Calculated properties

We ran HSE06 on arsenic at the tin position in O4SnZn2 (#91) and found that its distance between As and its nearest neighbor O in the +1 charge state is 1.82 Å and its off-centre displacement of the As atom at charge +1 is 0.03 Å.